First-principles data

With r2SCAN+rVV10, we obtain for Cu3Au-type PdCu$_3$ a density of states within about 0.2 eV of the Fermi energy of 0.358 states/eV per atom.

Calculations on TaW$_3$Ag [Cm] (-1% uniaxial strain along [001]) with GGA-PBEsol (remark: doubtful: the average over energy may be far from the value at the Fermi level itself, and can even change the other way) yield a density of states within about 0.2 eV of the Fermi energy of 0.634 states/eV per atom.

Calculations on ordered Zr$_{0.5}$Ti$_{0.5}$Si$_2$ [F222] (+0.8% biaxial strain in the (001) plane) with GGA-PBEsol yield a density of states within about 0.2 eV of the Fermi energy of 0.368 states/eV per atom.

Calculations on FePSe$_3$ [R$\bar{3}$] (-1.5% biaxial strain in the (0001) plane) with GGA-PBEsol (remark: doubtful) yield a density of states within about 0.2 eV of the Fermi energy of 0.512 states/eV per atom.

With GGA-PBE, we obtain for Ti$_2$VCN$_2$ [P$\bar{3}$m1] (+1.6% uniaxial strain along [0001], other dimensions held) (remark: doubtful) a density of states within about 0.2 eV of the Fermi energy of 0.496 states/eV per atom, a strain-induced change in total energy of 3.663 meV atom⁻¹ and a uniaxial stress (tension positive) of 7.818 GPa.

With GGA-PBE, we obtain for PtIr [P$\bar{3}$m1] a density of states within about 0.2 eV of the Fermi energy of 1.290 states/eV per atom and an avg. Fermi velocity v$_F$ of 4.047 10⁵ m/s.

Calculations on B2 NiGa [Pm-3m] with r²SCAN yield a density of states within about 0.2 eV of the Fermi energy of 0.407 states/eV per atom, an avg. Fermi velocity v$_F$ of 7.645 10⁵ m/s, a Drude plasma energy ħω_p averaged over directions of 7.385 eV and a ρ × λ (directional average) of 7.137 10⁻¹⁶ Ω m².

Experiment gives CoFe (Pm-3m) at ambient pressure an ordered moment of 2.9 μB (for Fe, ordered alloy, neutron diffraction and magnetometer). With GGA-PBE, we obtain for B2 CoFe [Pm-3m] (at 7.5 GPa) a density of states within about 0.2 eV of the Fermi energy of 0.736 states/eV per atom, a spin polarisation of the electronic states near the Fermi level of -64.18 % and a maximum local spin moment of 2.715 μ_B.

Calculations on TaVSe$_5$ [I4mm] (at 1 GPa) with DFT-LDA yield a density of states within about 0.2 eV of the Fermi energy of 0.649 states/eV per atom.

With GGA-PBE, we obtain for AgCuIn [Imma] a density of states within about 0.2 eV of the Fermi energy of 0.288 states/eV per atom.

With WC, we obtain for copper monosulfide [P4$_2$/mmc] a density of states within about 0.2 eV of the Fermi energy of 0.382 states/eV per atom and an avg. Fermi velocity v$_F$ of 6.372 10⁵ m/s.

Calculations on silicon-II (+4.5% uniaxial strain along [110], other dimensions held) with GGA-PBE yield a density of states within about 0.2 eV of the Fermi energy of 0.365 states/eV per atom, an avg. Fermi velocity v$_F$ of 12.68 10⁵ m/s, a strain-induced change in total energy of 20.64 meV atom⁻¹ and a uniaxial stress (tension positive) of 8.961 GPa.

With r²SCAN, we obtain for WSO$_6$ [P4/mmm] a density of states within about 0.2 eV of the Fermi energy of 0.349 states/eV per atom.

With GGA-PBE, we obtain for ordered W$_{0.25}$Mo$_{0.75}$N [Imm2] (-3.6% uniaxial strain along [001]) a density of states within about 0.2 eV of the Fermi energy of 0.512 states/eV per atom.

With rev-vdW-DF2, we obtain for MoPF [P$\bar{6}$m2] a density of states within about 0.2 eV of the Fermi energy of 0.878 states/eV per atom and a spin polarisation of the electronic states near the Fermi level of 35.46 %.

Calculations on V$_4$P$_2$O [P$\bar{6}$m2] with r²SCAN yield a density of states within about 0.2 eV of the Fermi energy of 1.122 states/eV per atom.